compound; symmetry; system; functional; remark; result
monoclinic ordered Ge0.8Si0.2; Cm; Si-site P (site 2 of 2), substitution level 1/6; GGA-PBEsol; -; substitution energy 0.47 eV
rhombohedral CaBi2ZrO6 (calcium bismuth zirconium oxide); R3; neutral Zr-on-Bi antisite (site 2 of 2), cell size N_atoms = 30; B1WC; -; "calculated largest eigenvalue gap in the neighborhood of the Fermi level 1.757 eV; calculated highest occupied to lowest unoccupied eigenvalue gap 1.757 eV; net magnetic moment of the simulation cell (spin only) 1 μB"
orthorhombic ordered HfS0.5Se1.5; Pmn2_1; sheet, number of layers: 3; HSE06+D3; doubtful; E_vac − E_CBM 4.88 eV
stannite-type HgCu2SiTe4; -; Hg-site Cd, substitution level 1/5; r2SCAN meta-GGA; -; "unit cell dimension a 6.147 angstrom; cell length c 11.86 angstrom; mean dopant-site bond length (CN = 4) 2.841 angstrom; change in cell volume per atom 0.019 %"
orthorhombic SnPtO4 (tin platinum oxide); Cmmm; -; r2SCAN meta-GGA; -; volume per atom 11.5 A^3/atom
tetragonal Nb4N5 (niobium nitride); I4/m; (1 0 0)-oriented surface, film 3.4 angstroms in thickness; r2SCAN meta-GGA; -; mean density of states in a window of roughly ±0.2 eV centred on EF 0.286 states/eV per atom
tetragonal Mg3WPt12 intermetallic; P4/mmm; Mg-site Ca (site 1 of 2), substitution level 1/6; DFT-LDA; doubtful: it includes the strain energy of another functional's geometry; substitution energy 0.09 eV
hexagonal Ti2Pd2InGa intermetallic; P-6m2; neutral Ga-on-In antisite, 36-atom host supercell, chemical potentials taken from the elemental phases; optB86b-vdW; doubtful: it includes the strain energy of another functional's geometry; E_form -0.78 eV
SrIn5; F-43m; Cd substituting for In (6-fold site), 1 in 20; r²SCAN+D3(BJ)-ATM; doubtful; mean density of states in a window of roughly ±0.4 eV centred on EF 0.457 states/eV per atom
tetragonal Au3Cu2Ge (gold copper germanide); P4/mmm; (1 1 0)-oriented surface, film 6.6 angstroms in thickness; GGA-PBEsol; -; electron work function 4.98 eV
orthorhombic MnCr2B4 (manganese chromium boride); Immm; -; GGA-PBEsol; -; volume per atom 7.8 A^3/atom
hexagonal BaPtZn intermetallic; P6_3/mmc; (11-20)-oriented surface, film 8.8 angstroms in thickness; optB88-vdW; doubtful: it includes the strain energy of another functional's geometry; specific surface energy 1.05 J/m²